Relaxed structures from a DFT study of Ga at the coincidence interface of Cu(111) with Ta-terminated trigonal Ta2N(0001)

They can include metastable forms and reference structures, such as a clean host or a free molecule. Learned potentials proposed many of the starting structures, and made any amorphous part.

A periodic cell (Cu90GaN18Ta36), relaxed in r2SCAN with the first 31 atoms held:
145
Lattice="8.849 2.1896 0 -6.3207 6.5687 0 0 0 24.4581" pbc="T T T"
N 0.414 4.614 19.546
N 3.371 5.349 19.546
N 1.256 7.543 19.546
N -0.437 1.718 19.59
N 2.528 2.434 19.555
N 5.494 3.158 19.59
N -2.545 3.871 19.59
N -4.647 6.081 19.555
N -1.689 6.802 19.555
Ta 1.271 1.219 20.847
Ta 4.208 1.929 20.847
Ta -2.966 5.6 20.847
Ta 7.206 2.64 20.903
Ta -0.844 3.46 20.903
Ta 2.095 4.14 20.853
Ta 4.999 4.837 20.903
Ta 0.005 6.324 20.853
Ta 2.941 7.042 20.853
Cu 0.53 4.938 23.033
Cu 3.032 5.288 23.033
Cu -3.376 7.295 23.031
Cu 1.479 7.28 23.033
Cu 0.284 0.52 23.115
Cu 1.645 2.766 23.072
Cu 4.096 3.133 23.115
Cu -1.868 5.094 23.115
Cu -4.493 5.151 23.072
Cu -0.961 7.4 23.072
Cu -0.794 2.678 23.284
Cu 6.504 2.988 23.284
Cu 5.651 5.271 23.284
Cu 2.957 2.184 0.716
Cu 1.734 4.366 0.682
Cu 0.377 6.528 0.682
Cu -4.643 6.583 0.716
Cu -2.124 6.56 0.715
Cu 2.927 6.622 0.681
Cu 0.463 2.142 0.806
Cu 5.407 2.173 0.805
Cu 7.938 2.178 0.758
Cu -0.807 4.33 0.758
Cu -3.36 4.443 0.804
Cu 4.229 4.439 0.758
Cu 6.736 4.379 0.879
Cu 4.197 1.445 2.821
Cu -0.836 1.454 2.843
Cu 1.695 1.458 2.822
Cu 2.945 3.649 2.794
Cu 5.459 3.639 2.842
Cu -2.117 3.664 2.841
Cu 0.429 3.657 2.813
Cu -0.851 5.835 2.795
Cu 1.679 5.838 2.774
Cu 4.192 5.848 2.812
Cu -3.385 5.854 2.821
Cu 0.414 8.01 2.812
Cu 2.941 8.03 2.794
Cu 0.411 0.724 4.87
Cu 2.941 0.728 4.87
Cu -0.858 2.928 4.875
Cu 1.671 2.929 4.871
Cu 4.203 2.92 4.871
Cu 6.744 2.916 4.875
Cu -4.651 5.096 4.869
Cu -2.113 5.107 4.871
Cu 0.415 5.115 4.889
Cu 2.932 5.104 4.888
Cu 5.463 5.096 4.874
Cu -0.84 7.295 4.87
Cu 1.682 7.289 4.887
Cu 0.386 2.199 6.909
Cu 2.945 2.207 6.892
Cu 5.491 2.2 6.91
Cu -3.381 4.347 6.909
Cu 6.731 4.374 6.941
Cu -2.102 6.548 6.892
Cu -4.667 6.559 6.89
Cu 7.982 2.186 6.959
Cu -0.847 4.362 6.959
Cu 1.675 4.378 6.989
Cu 4.211 4.387 6.959
Cu 0.413 6.564 6.989
Cu 2.937 6.563 6.988
Cu 4.259 1.445 8.861
Cu 1.653 1.508 8.86
Cu -3.42 5.791 8.862
Cu -0.868 1.486 9.021
Cu -2.14 3.617 9.021
Cu 5.501 3.64 9.021
Cu 3.03 3.679 9.027
Cu -0.87 5.737 9.029
Cu 2.861 8.085 9.027
Cu 0.452 3.613 9.085
Cu 1.674 5.834 9.096
Cu 4.208 5.887 9.083
Cu 0.362 8.002 9.084
Ga 2.938 0.731 10.69
Cu 0.498 1.138 11.116
Cu 4.51 2.64 11.115
Cu 2.065 3.019 11.147
Cu -2.516 4.981 11.114
Cu -4.926 5.402 11.145
Cu -0.966 6.912 11.147
Cu 6.899 2.925 11.17
Cu -0.944 3.064 11.169
Cu 0.488 4.97 11.204
Cu 5.384 4.959 11.168
Cu 3.02 5.25 11.203
Cu 1.514 7.303 11.204
Ta 2.935 0.732 13.24
Ta 5.918 1.484 13.371
Ta 0.795 2.938 13.368
Ta 3.751 3.68 13.358
Ta 6.73 4.381 13.386
Ta -1.237 5.121 13.358
Ta 1.674 5.84 13.398
Ta 4.627 6.532 13.367
Ta 2.505 8.72 13.361
N 2.515 2.417 14.634
N -4.629 6.091 14.634
N -1.711 6.825 14.634
N -0.429 1.689 14.655
N 5.451 3.171 14.655
N -2.527 3.907 14.655
N 0.415 4.625 14.688
N 3.358 5.358 14.687
N 1.253 7.54 14.687
Ta 1.257 1.217 15.92
Ta 4.2 1.949 15.92
Ta 7.151 2.682 15.939
Ta -0.855 3.408 15.938
Ta 2.098 4.136 15.942
Ta 5.05 4.87 15.938
Ta -2.958 5.606 15.919
Ta -0.012 6.33 15.943
Ta 2.943 7.061 15.944
Ta 5.891 1.46 18.288
Ta 8.844 2.191 18.289
Ta 0.834 2.91 18.286
Ta 3.792 3.64 18.289
Ta 6.736 4.373 18.311
Ta -1.276 5.1 18.289
Ta 1.678 5.834 18.285
Ta 4.635 6.562 18.287
Ta -3.377 7.293 18.282

A slab (Cu91GaN18Ta36), relaxed in r2SCAN with the first 31 atoms held:
146
Lattice="8.849 2.1896 0 -6.3207 6.5687 0 0 0 35.14" pbc="T T F"
N -0.431 1.711 12.709
N 2.533 2.427 12.674
N 5.499 3.151 12.709
N -2.539 3.864 12.709
N 0.419 4.607 12.664
N 3.376 5.342 12.664
N -4.642 6.074 12.674
N -1.684 6.795 12.674
N 1.262 7.536 12.664
Ta 1.276 1.212 13.966
Ta 4.213 1.922 13.966
Ta 7.211 2.633 14.022
Ta -0.839 3.453 14.022
Ta 2.1 4.133 13.972
Ta 5.005 4.83 14.022
Ta -2.961 5.592 13.966
Ta 0.01 6.317 13.972
Ta 2.946 7.035 13.972
Cu 0.289 0.513 16.234
Cu 1.651 2.758 16.191
Cu 4.101 3.126 16.234
Cu 0.535 4.931 16.152
Cu -4.488 5.143 16.191
Cu -1.862 5.087 16.234
Cu 3.038 5.28 16.152
Cu -3.371 7.288 16.15
Cu 1.484 7.273 16.152
Cu -0.956 7.393 16.191
Cu -0.789 2.671 16.403
Cu 6.509 2.981 16.403
Cu 5.657 5.264 16.403
Ga 7.166 2.663 4.447
Ta -2.115 2.206 6.466
Ta 0.841 2.912 6.498
Ta 3.792 3.642 6.498
Ta -1.27 5.1 6.503
Ta 1.685 5.83 6.503
Ta -6.297 6.554 6.47
Ta 4.638 6.562 6.503
Ta -3.371 7.287 6.502
Ta -0.441 8.003 6.47
N -0.423 1.696 7.77
N 2.527 2.429 7.78
N 5.477 3.156 7.77
N -2.53 3.89 7.786
N 0.425 4.609 7.781
N 3.369 5.338 7.781
N -4.626 6.07 7.786
N -1.693 6.796 7.786
N 1.263 7.533 7.77
Ta 1.265 1.208 9.049
Ta 4.212 1.937 9.049
Ta 7.162 2.666 9.022
Ta -0.841 3.397 9.053
Ta 2.108 4.126 9.052
Ta 5.055 4.858 9.053
Ta -2.95 5.586 9.061
Ta 0 6.312 9.052
Ta 2.949 7.044 9.052
Ta 0.838 2.904 11.402
Ta 3.798 3.634 11.404
Ta 6.743 4.365 11.415
Ta -1.268 5.095 11.406
Ta 1.685 5.829 11.394
Ta 4.639 6.554 11.405
Ta -3.371 7.289 11.398
Ta -0.421 8.024 11.395
Ta 2.529 8.754 11.396
Cu 2.962 2.176 18.296
Cu 7.943 2.173 18.339
Cu -0.8 4.323 18.339
Cu 1.742 4.357 18.255
Cu 4.238 4.433 18.338
Cu 0.382 6.523 18.255
Cu -4.633 6.575 18.297
Cu -2.118 6.556 18.297
Cu 2.937 6.617 18.255
Cu 0.467 2.131 18.389
Cu 5.411 2.171 18.389
Cu -3.346 4.437 18.389
Cu 6.744 4.373 18.467
Cu 1.686 5.832 20.331
Cu -0.83 1.444 20.44
Cu 1.704 1.447 20.412
Cu 4.2 1.441 20.412
Cu 0.44 3.643 20.391
Cu 2.954 3.64 20.371
Cu 5.465 3.638 20.439
Cu -2.104 3.659 20.439
Cu -0.846 5.83 20.372
Cu 4.205 5.848 20.39
Cu -3.374 5.851 20.411
Cu 0.414 8.007 20.391
Cu 2.95 8.027 20.372
Cu 0.422 5.106 22.438
Cu 2.943 5.099 22.437
Cu 1.687 7.284 22.437
Cu 0.427 0.714 22.472
Cu -0.839 2.913 22.475
Cu 1.686 2.911 22.459
Cu 4.204 2.907 22.472
Cu 6.741 2.904 22.475
Cu -4.638 5.101 22.459
Cu -2.107 5.11 22.472
Cu 5.473 5.102 22.475
Cu -3.373 7.29 22.484
Cu -0.845 7.288 22.46
Cu 0.419 2.182 24.53
Cu 2.943 2.186 24.535
Cu 5.472 2.185 24.531
Cu 8.004 2.179 24.524
Cu -3.373 4.376 24.529
Cu -0.843 4.378 24.523
Cu 1.681 4.376 24.514
Cu 4.205 4.376 24.523
Cu 6.739 4.374 24.532
Cu -4.637 6.56 24.535
Cu -2.108 6.566 24.535
Cu 0.42 6.564 24.514
Cu 2.946 6.562 24.514
Cu -0.848 1.447 26.583
Cu 1.679 1.448 26.59
Cu 4.208 1.451 26.59
Cu -2.11 3.641 26.583
Cu 0.416 3.64 26.58
Cu 2.941 3.641 26.583
Cu 5.469 3.641 26.584
Cu -3.375 5.829 26.59
Cu -0.845 5.831 26.583
Cu 1.68 5.83 26.576
Cu 4.207 5.83 26.581
Cu 0.416 8.018 26.581
Cu 2.945 8.016 26.584
Cu 0.415 0.718 28.628
Cu -0.848 2.908 28.624
Cu 1.679 2.909 28.627
Cu 4.207 2.91 28.627
Cu 6.736 2.909 28.624
Cu -4.64 5.097 28.627
Cu -2.11 5.099 28.627
Cu 0.417 5.098 28.623
Cu 2.944 5.098 28.624
Cu 5.473 5.099 28.625
Cu -3.376 7.288 28.632
Cu -0.847 7.288 28.626
Cu 1.68 7.287 28.624

A slab (Cu90GaN18Ta36), relaxed in r2SCAN with the first 31 atoms held:
145
Lattice="8.849 2.1896 0 -6.3207 6.5687 0 0 0 35.14" pbc="T T F"
N -0.431 1.711 12.709
N 2.533 2.427 12.674
N 5.499 3.151 12.709
N -2.539 3.864 12.709
N 0.419 4.607 12.664
N 3.376 5.342 12.664
N -4.642 6.074 12.674
N -1.684 6.795 12.674
N 1.262 7.536 12.664
Ta 1.276 1.212 13.966
Ta 4.213 1.922 13.966
Ta 7.211 2.633 14.022
Ta -0.839 3.453 14.022
Ta 2.1 4.133 13.972
Ta 5.005 4.83 14.022
Ta -2.961 5.592 13.966
Ta 0.01 6.317 13.972
Ta 2.946 7.035 13.972
Cu 0.289 0.513 16.234
Cu 1.651 2.758 16.191
Cu 4.101 3.126 16.234
Cu 0.535 4.931 16.152
Cu -4.488 5.143 16.191
Cu -1.862 5.087 16.234
Cu 3.038 5.28 16.152
Cu -3.371 7.288 16.15
Cu 1.484 7.273 16.152
Cu -0.956 7.393 16.191
Cu -0.789 2.671 16.403
Cu 6.509 2.981 16.403
Cu 5.657 5.264 16.403
Ta 0.841 2.911 6.502
Ta 3.793 3.642 6.502
Ta 6.741 4.371 6.499
Ta -1.265 5.099 6.502
Ta 1.685 5.831 6.508
Ta 4.635 6.559 6.503
Ta -3.372 7.29 6.502
Ta -0.421 8.021 6.503
Ta 2.526 8.751 6.502
N -0.424 1.694 7.779
N 2.528 2.423 7.778
N 5.479 3.155 7.779
N -2.527 3.88 7.779
N 0.419 4.61 7.78
N 3.374 5.342 7.78
N -4.635 6.073 7.778
N -1.686 6.802 7.778
N 1.263 7.535 7.78
Ta 1.264 1.207 9.039
Ta 4.214 1.936 9.039
Ta 7.163 2.666 9.043
Ta -0.842 3.395 9.043
Ta 2.108 4.126 9.042
Ta 5.057 4.856 9.043
Ta -2.95 5.585 9.039
Ta 0 6.314 9.041
Ta 2.949 7.046 9.041
Ta 0.839 2.905 11.396
Ta 3.797 3.634 11.398
Ta 6.742 4.368 11.417
Ta -1.27 5.096 11.397
Ta 1.685 5.827 11.388
Ta 4.64 6.555 11.396
Ta -3.371 7.287 11.389
Ta -0.422 8.023 11.396
Ta 2.53 8.752 11.397
Cu 2.961 2.172 18.296
Cu 7.942 2.168 18.339
Cu -0.801 4.319 18.34
Cu 1.741 4.353 18.256
Cu 4.236 4.429 18.339
Cu 0.38 6.519 18.256
Cu -4.634 6.571 18.295
Cu -2.12 6.552 18.296
Cu 2.936 6.613 18.255
Cu 0.466 2.126 18.389
Cu 5.41 2.167 18.389
Cu -3.348 4.433 18.389
Cu 6.742 4.369 18.468
Cu 1.686 5.825 20.331
Cu -0.831 1.436 20.44
Cu 1.703 1.439 20.411
Cu 4.199 1.434 20.412
Cu 0.439 3.634 20.391
Cu 2.954 3.632 20.372
Cu 5.464 3.631 20.44
Cu -2.105 3.651 20.44
Cu -3.375 5.845 20.412
Cu -0.847 5.823 20.372
Cu 4.206 5.841 20.392
Cu 0.414 8 20.392
Cu 2.951 8.02 20.372
Cu 0.421 5.093 22.435
Cu 2.944 5.087 22.436
Cu 1.688 7.272 22.436
Cu 0.427 0.7 22.473
Cu -0.841 2.9 22.475
Cu 1.685 2.897 22.458
Cu 4.203 2.895 22.474
Cu 6.741 2.892 22.478
Cu -4.637 5.09 22.461
Cu -2.109 5.099 22.472
Cu 5.472 5.091 22.479
Cu -3.375 7.279 22.485
Cu -0.846 7.278 22.458
Cu 0.418 2.164 24.529
Cu 2.941 2.17 24.54
Cu 5.471 2.168 24.534
Cu 8.005 2.163 24.528
Cu -3.374 4.361 24.535
Cu -0.846 4.361 24.517
Cu 1.681 4.358 24.507
Cu 4.205 4.361 24.527
Cu 6.739 4.356 24.536
Cu -4.638 6.545 24.545
Cu 0.419 6.55 24.507
Cu 2.948 6.546 24.512
Cu -2.111 6.553 24.535
Cu -0.847 1.434 26.59
Cu 1.675 1.436 26.596
Cu 4.207 1.431 26.597
Cu -2.11 3.625 26.585
Cu 0.415 3.63 26.572
Cu 2.938 3.625 26.584
Cu 5.468 3.626 26.587
Cu -3.37 5.813 26.596
Cu -0.841 5.812 26.575
Cu 1.674 5.81 26.567
Cu 4.201 5.814 26.589
Cu 0.415 8.002 26.582
Cu 2.941 7.995 26.59
Cu 0.411 0.695 28.628
Cu -0.852 2.888 28.637
Cu 1.678 2.888 28.64
Cu 4.208 2.889 28.626
Cu 6.734 2.894 28.623
Cu -4.639 5.08 28.628
Cu -2.115 5.08 28.641
Cu 2.941 5.079 28.637
Cu 5.465 5.08 28.624
Cu -3.383 7.272 28.632
Cu -0.85 7.271 28.639
Cu 1.678 7.269 28.637
Ga 0.413 5.079 28.837

A slab (Cu91GaN18Ta36), relaxed in r2SCAN with the first 31 atoms held:
146
Lattice="8.849 2.1896 0 -6.3207 6.5687 0 0 0 35.14" pbc="T T F"
N -0.431 1.711 12.709
N 2.533 2.427 12.674
N 5.499 3.151 12.709
N -2.539 3.864 12.709
N 0.419 4.607 12.664
N 3.376 5.342 12.664
N -4.642 6.074 12.674
N -1.684 6.795 12.674
N 1.262 7.536 12.664
Ta 1.276 1.212 13.966
Ta 4.213 1.922 13.966
Ta 7.211 2.633 14.022
Ta -0.839 3.453 14.022
Ta 2.1 4.133 13.972
Ta 5.005 4.83 14.022
Ta -2.961 5.592 13.966
Ta 0.01 6.317 13.972
Ta 2.946 7.035 13.972
Cu 0.289 0.513 16.234
Cu 1.651 2.758 16.191
Cu 4.101 3.126 16.234
Cu 0.535 4.931 16.152
Cu -4.488 5.143 16.191
Cu -1.862 5.087 16.234
Cu 3.038 5.28 16.152
Cu -3.371 7.288 16.15
Cu 1.484 7.273 16.152
Cu -0.956 7.393 16.191
Cu -0.789 2.671 16.403
Cu 6.509 2.981 16.403
Cu 5.657 5.264 16.403
Ga -1.668 6.784 4.415
Ta 5.907 1.462 6.486
Ta 0.842 2.91 6.505
Ta 3.797 3.636 6.487
Ta -4.208 4.373 6.488
Ta 6.744 4.37 6.501
Ta -1.261 5.084 6.487
Ta 1.682 5.831 6.493
Ta -3.378 7.294 6.485
Ta 2.528 8.751 6.505
N -0.422 1.694 7.784
N 2.53 2.432 7.784
N 5.476 3.164 7.786
N -2.536 3.875 7.786
N 0.432 4.61 7.785
N 3.376 5.342 7.764
N -4.638 6.066 7.783
N -1.685 6.803 7.804
N 1.272 7.53 7.784
Ta 1.268 1.207 9.038
Ta 4.214 1.944 9.05
Ta 7.163 2.664 9.041
Ta -0.841 3.398 9.04
Ta -2.954 5.582 9.048
Ta 2.952 7.044 9.05
Ta 2.112 4.128 9.05
Ta 5.056 4.858 9.053
Ta 0.007 6.313 9.05
Ta 0.839 2.905 11.398
Ta 3.797 3.633 11.405
Ta 6.743 4.368 11.418
Ta -1.269 5.097 11.397
Ta 1.685 5.828 11.392
Ta 4.641 6.556 11.402
Ta -3.371 7.287 11.389
Ta -0.421 8.022 11.396
Ta 2.53 8.753 11.398
Cu 2.962 2.169 18.295
Cu 7.942 2.165 18.338
Cu -0.801 4.316 18.339
Cu 1.741 4.35 18.254
Cu 4.237 4.426 18.338
Cu -2.119 6.549 18.296
Cu 0.38 6.516 18.254
Cu -4.634 6.568 18.297
Cu 2.936 6.61 18.256
Cu 0.467 2.124 18.388
Cu 5.411 2.164 18.388
Cu -3.348 4.43 18.39
Cu 6.743 4.366 18.467
Cu 1.684 5.82 20.33
Cu -0.832 1.432 20.438
Cu 1.702 1.435 20.41
Cu 4.199 1.429 20.41
Cu -2.106 3.647 20.439
Cu 0.438 3.631 20.39
Cu 2.952 3.628 20.37
Cu 5.463 3.626 20.438
Cu -3.376 5.839 20.412
Cu -0.848 5.818 20.371
Cu 4.203 5.836 20.39
Cu 0.412 7.994 20.389
Cu 2.949 8.014 20.371
Cu 0.42 5.088 22.437
Cu 2.94 5.082 22.436
Cu 1.685 7.267 22.435
Cu 0.424 0.697 22.47
Cu -0.842 2.896 22.474
Cu 1.683 2.894 22.458
Cu 4.202 2.89 22.47
Cu 6.739 2.887 22.473
Cu -4.64 5.084 22.458
Cu -2.109 5.093 22.471
Cu 5.47 5.085 22.474
Cu -3.375 7.273 22.482
Cu -0.847 7.271 22.458
Cu 0.416 2.161 24.528
Cu 2.94 2.165 24.533
Cu 5.469 2.164 24.528
Cu 8.001 2.157 24.522
Cu -3.377 4.354 24.528
Cu -0.846 4.356 24.521
Cu 1.677 4.354 24.512
Cu 4.202 4.354 24.522
Cu 6.735 4.352 24.53
Cu -4.641 6.539 24.533
Cu -2.111 6.545 24.533
Cu 0.416 6.543 24.512
Cu 2.943 6.54 24.512
Cu -0.852 1.423 26.58
Cu 1.676 1.424 26.587
Cu 4.204 1.427 26.587
Cu -2.114 3.616 26.581
Cu 0.413 3.615 26.578
Cu 2.937 3.616 26.581
Cu 5.465 3.617 26.581
Cu -3.379 5.804 26.588
Cu -0.849 5.806 26.58
Cu 1.676 5.805 26.574
Cu 4.203 5.806 26.579
Cu 0.412 7.994 26.578
Cu 2.941 7.992 26.581
Cu 0.411 0.692 28.624
Cu -0.852 2.882 28.62
Cu 1.675 2.882 28.623
Cu 4.203 2.884 28.624
Cu 6.732 2.883 28.62
Cu -4.644 5.071 28.624
Cu -2.114 5.073 28.623
Cu 0.413 5.072 28.619
Cu 2.94 5.072 28.62
Cu 5.468 5.074 28.621
Cu -3.38 7.262 28.628
Cu -0.851 7.263 28.622
Cu 1.676 7.261 28.62
